Formula, Symmetry, System, Theory, Result
tetragonal AlGa6YN8, #111, -, DFT-PBEsol, hole effective mass (harmonic mean over directions) 2.114 m_e; modulus of rigidity (Hill average) 75.50 GPa; VRH-averaged elastic modulus E 198.0 GPa; C11 241.5 GPa; C12 141.1 GPa
cubic SnAgCa2, #225, -, DFT-r2SCAN, ΔHf -0.57 eV atom⁻¹
orthorhombic TlNa2PO4, #44, -, DFT-r2SCAN, D_calc 4.848 g/cm³; mean distance to the closest neighbouring atom 1.825 angstrom; lattice constant a 5.391 angstrom; lattice constant b 7.753 angstrom; unit-cell parameter c 5.660 angstrom; average Na-site bond length (7 nearest neighbors) 2.717 angstrom
GaAlN2, P4/nmm, at 2.5 GPa, DFT-PBEsol, atomic volume 8.8 Å^3/atom
LaTiN2, R-3m, -, DFT-PBEsol, atomic volume 12.6 Å^3/atom
rhombohedral KB2NbO6, #148, -, r2SCAN+D3(BJ), one-third of the trace of the high-frequency dielectric tensor 3.421; direction-averaged n(0) 1.849; birefringence n∥ − n⊥ relative to the optic axis -0.324
rhombohedral InCsI2, #166, -, mBEEF, atomic volume 52.9 Å^3/atom
orthorhombic Ag5Ir, #65, -, DFT-r2SCAN, atomic volume 16.6 Å^3/atom